1. CCr₂N₃Ti₂ (Cmm2), 2 + 2 superlattice: GGA-PBEsol mean separation ⟨d⟩ between chromium and its 6 closest neighbors 2.057 angstrom